Simulation summary

Formula & Symmetry & Functional & Result \\
\hline
orthorhombic GaNi$_2$S$_3$ & Pnma, orthorhombic & r2SCAN & density 4.43 g/cm³; energy above competing phases 66 meV/atom; cohesive energy 4.05 eV/atom; states at Fermi level 0.37 per eV per atom \\
MgFeP4O12 & C2/c & r2SCAN+U & density 3.05 g/cm³; energy above competing phases -3 meV/atom \\